amorphous antimony-phosphorus-tellurium (39 at.% Sb, 11 at.% P and 50 at.% Te) by r2SCAN+rVV10 (remark: a learned potential made the glass) → mass density 5.650 g/cm3, elastic modulus 22.3 GPa, mean number of nearest neighbours 2.66, average distance between bonded atoms 2.809 angstrom, energy of formation from the elements 0.0253 eV/atom
amorphous germanium-arsenic-selenium (39 at.% Ge, 31 at.% As and 30 at.% Se) by r2SCAN+rVV10 (remark: a learned potential made the glass) → mass density 4.848 g/cm3, elastic modulus 36.8 GPa, mean number of nearest neighbours 3.09, average distance between bonded atoms 2.464 angstrom, energy of formation from the elements -0.0224 eV/atom
amorphous Al57Hf37Ta6 oxide by r2SCAN+rVV10 (remark: a learned potential made the glass) → mass density 6.238 g/cm3, elastic modulus 141 GPa, mean number of nearest neighbours around a cation 5.27, average distance between bonded atoms 1.947 angstrom, energy of formation from the elements -3.39 eV/atom
amorphous antimony-selenium-sulfur (22 at.% Sb, 63 at.% Se and 15 at.% S) by r2SCAN+rVV10 (remark: a learned potential made the glass) → mass density 4.535 g/cm3, elastic modulus 16.5 GPa, energy of formation from the elements -0.0434 eV/atom
amorphous tungsten-copper (59 at.% W and 41 at.% Cu) by r2SCAN (remark: a learned potential made the glass) → mass density 15.41 g/cm3, mean number of nearest neighbours 12.4, average distance between bonded atoms 2.741 angstrom, energy of formation from the elements 0.435 eV/atom
amorphous In-Sn-Zr-W-O (cation ratio In:Sn:Zr:W = 52:25:13:10) by r2SCAN+rVV10 (remark: a learned potential made the glass) → mass density 6.682 g/cm3, elastic modulus 106 GPa, mean number of nearest neighbours around a cation 5.85, average distance between bonded atoms 2.109 angstrom, energy of formation from the elements -2.09 eV/atom
amorphous germanium-silicon-tellurium-selenium (22 at.% Ge, 6 at.% Si, 43.9 at.% Te and 28.1 at.% Se) by a learned potential → mass density 4.689 g/cm3, total atom concentration 29.45 atoms/nm³, mean number of nearest neighbours per atom 2.613
amorphous Sn-Ga-Zn-O (cation ratio Sn:Ga:Zn = 75:13:12) by r2SCAN+rVV10 (remark: a learned potential made the glass) → mass density 6.344 g/cm3, elastic modulus 126 GPa, mean number of nearest neighbours around a cation 5.57, average distance between bonded atoms 2.040 angstrom, energy of formation from the elements -1.75 eV/atom
amorphous cobalt-iron-boron (57 at.% Co, 31 at.% Fe and 12 at.% B) by r2SCAN (remark: a learned potential made the glass) → mass density 8.163 g/cm3, mean number of nearest neighbours 12.5, average distance between bonded atoms 2.475 angstrom, energy of formation from the elements 0.0365 eV/atom
amorphous Al<sub>21.8</sub>Hf<sub>16.4</sub>O<sub>54.4</sub>N<sub>7.4</sub> by r2SCAN+rVV10 (remark: a learned potential made the glass) → mass density 6.424 g/cm3, elastic modulus 161 GPa, mean number of nearest neighbours around a cation 5.19, average distance between bonded atoms 1.973 angstrom, energy of formation from the elements -3.18 eV/atom
amorphous Al<sub>29.6</sub>La<sub>14.6</sub>O<sub>34.6</sub>N<sub>21.2</sub> by r2SCAN+rVV10 (remark: a learned potential made the glass) → mass density 4.500 g/cm3, elastic modulus 124 GPa, mean number of nearest neighbours around a cation 4.91, average distance between bonded atoms 2.142 angstrom, energy of formation from the elements -2.60 eV/atom
amorphous Si<sub>28.3</sub>Al<sub>6.7</sub>B<sub>4.3</sub>O<sub>35.8</sub>N<sub>24.9</sub> by r2SCAN+rVV10 (remark: a learned potential made the glass) → mass density 2.642 g/cm3, elastic modulus 132 GPa, mean number of nearest neighbours around a cation 3.90, average distance between bonded atoms 1.684 angstrom, energy of formation from the elements -2.08 eV/atom
amorphous Zr62Hf38 oxide by r2SCAN+rVV10 (remark: a learned potential made the glass) → mass density 6.997 g/cm3, elastic modulus 141 GPa, mean number of nearest neighbours around a cation 6.50, average distance between bonded atoms 2.120 angstrom, energy of formation from the elements -3.68 eV/atom
amorphous Zr51Hf29Lu12Ti8 oxide by r2SCAN+rVV10 (remark: a learned potential made the glass) → mass density 6.981 g/cm3, elastic modulus 144 GPa, mean number of nearest neighbours around a cation 6.43, average distance between bonded atoms 2.128 angstrom, energy of formation from the elements -3.67 eV/atom
amorphous nickel-cobalt-iron-zirconium (35 at.% Ni, 27 at.% Co, 27 at.% Fe and 11 at.% Zr) by r2SCAN (remark: a learned potential made the glass) → mass density 8.266 g/cm3, mean number of nearest neighbours 12.4, average distance between bonded atoms 2.596 angstrom, energy of formation from the elements -0.0373 eV/atom
amorphous Ga/Ti-doped Nb<sub>2</sub>O<sub>5</sub> (15 cation % Ga and 7 cation % Ti) by r2SCAN+rVV10 (remark: a learned potential made the glass) → mass density 4.341 g/cm3, elastic modulus 79.0 GPa, mean number of nearest neighbours around a cation 5.41, average distance between bonded atoms 1.949 angstrom, energy of formation from the elements -2.77 eV/atom